DFT results

At the r2SCAN, from the optical spectrum level, cubic La₂Bi₂O₇ (Fd-3m) shows a plasma energy of the free electrons of 1.74 eV.